An I atom (bonded to C, and to 3 Cu of the surface) of intact adsorbed CF3I on uncovered (111) face of copper (coverage 1.14 per nm²) was studied in RPBE ΔSCF on r²SCAN+rVV10 geometries (remark: its lab check passed, but had no case like this), where its I 3d5/2 BE (vs. EF, one-point calibration to experiment) equals 620.18 eV.
gaseous ScH(NEtMe)2 (name: bis(ethylmethylamido)hydridoscandium) was studied in ωB97M-V//ωB97X-D3(BJ), where its energy of the optimised, rearranged cation relative to the vertically ionised molecule equals -0.69 eV.
Within r²SCAN on HSE06 geometries, Ca on Al's site next to Ca on Al's site in wurtzite AlN (P63mc) (charge -1, spin 1/2, about Cs symmetry, nucleus: N with 2 Al at 1.84 Å and 2 Ca at 2.21 to 2.27 Å, with the most spin) is found to have a ¹⁴N nuclear quadrupole coupling constant of 5.64 MHz and a net spin within the atom's Voronoi cell of 0.734 electrons.
The band of the Hf-O stretch of OH bonded to Hf (mixed with the bend of OH bonded to Hf; the 2nd highest in wavenumber of 3 such; one mode per cell) at the reacting site after the step O-HfCl(OH)2* + H2O → O-Hf(OH)3* + HCl (earlier: HfCl4 binds at O-H and loses Cl as HCl, then H2O replaces the grafted group's Cl with OH, releasing HCl (twice)) on (101) surface of α-cristobalite SiO2 with 4.9 Q³ silanols/nm² (1.6 nm² cell) was studied in rev-vdW-DF2 (remark: such values missed their lab check in r2SCAN+rVV10; the product may have lower forms), where its vibrational frequency in the harmonic approximation equals 610 cm-1.